1. tetragonal yttrium bismuth telluride (Y3Bi2Te3) (P4/nmm): r2SCAN+rVV10 density 7.42 g/cm^3, E_hull (compound itself excluded from the hull) 32 meV/atom, cohesive energy E_c 4.52 eV/atom, DOS at the Fermi level 0.29 per eV per atom
2. rhombohedral bismuth indate (BiInO3) (R3c): r²SCAN density 8.52 g/cm^3, cohesive energy E_c 4.18 eV/atom
3. Li2CuAl (F-43m): r²SCAN density 3.18 g/cm^3, E_hull (compound itself excluded from the hull) 12 meV/atom, cohesive energy E_c 2.83 eV/atom, DOS at the Fermi level 0.32 per eV per atom
4. orthorhombic silver thiophosphate (Ag3PS4) (Pmn21): r2SCAN+rVV10 density 4.80 g/cm^3, E_hull (compound itself excluded from the hull) -16 meV/atom, cohesive energy E_c 3.42 eV/atom
5. orthorhombic cesium zinc tin phosphide (CsZn2SnP3) (Ama2): r²SCAN density 4.63 g/cm^3, cohesive energy E_c 2.82 eV/atom
6. Bi4Ta6Nb12O13 (P4/mmm): r²SCAN density 9.76 g/cm^3, E_hull (compound itself excluded from the hull) 65 meV/atom, cohesive energy E_c 6.47 eV/atom, DOS at the Fermi level 0.39 per eV per atom
7. orthorhombic hafnium zirconium oxide (HfZrO) (Cmmm): r²SCAN density 10.05 g/cm^3, E_hull (compound itself excluded from the hull) 99 meV/atom, cohesive energy E_c 6.82 eV/atom, DOS at the Fermi level 0.41 per eV per atom
8. tetragonal lanthanum niobium tungsten oxide (La4Nb4W5O27) (P4/mmm): r²SCAN density 6.91 g/cm^3, cohesive energy E_c 6.79 eV/atom, DOS at the Fermi level 0.203 per eV per atom
9. BaHCl (P4/nmm): r2SCAN+rVV10 density 4.20 g/cm^3, E_hull (compound itself excluded from the hull) -45 meV/atom, cohesive energy E_c 3.86 eV/atom [measured: density = 4.15 g/cm³ (PbFCl type)]
10. trigonal lithium magnesium tin boride (Li2Mg3SnB4) (P-3m1): r²SCAN density 2.95 g/cm^3, E_hull (compound itself excluded from the hull) 117 meV/atom, cohesive energy E_c 3.78 eV/atom, DOS at the Fermi level 0.21 per eV per atom
11. rhombohedral B6TeO12 (R-3): r²SCAN density 2.79 g/cm^3, E_hull (compound itself excluded from the hull) 56 meV/atom, cohesive energy E_c 6.02 eV/atom
12. Pd3BH (R-3c): r²SCAN density 9.68 g/cm^3, E_hull (compound itself excluded from the hull) 25 meV/atom, cohesive energy E_c 4.35 eV/atom, DOS at the Fermi level 0.26 per eV per atom